First-principles data

NaLiIrCl6 in P-31c; r2SCAN meta-GGA; Curie temperature: 56 K; mean field temperature: 74 K; Curie Weiss temperature: 74 K; magnon bandwidth: 55 meV; spin wave stiffness: 223 meV Å²; exchange stiffness: 0.44 pJ/m
CuAuO₂ in #166; r2SCAN meta-GGA; field gradient Vzz (Au): -24.6 ×10²¹ V/m²; field gradient's asymmetry (Au): 0.09
δ-Y2S3 in P21/m; r2SCAN meta-GGA; electron polaron mass: 1.1 m_e; hole polaron mass: 1.6 m_e
La3AgSn in C2/m; r2SCAN meta-GGA; field gradient Vzz (Ag): 5.34 ×10²¹ V/m²; field gradient's asymmetry (Ag): 0.39; field gradient Vzz (Sn): 12.5 ×10²¹ V/m²; field gradient's asymmetry (Sn): 0.34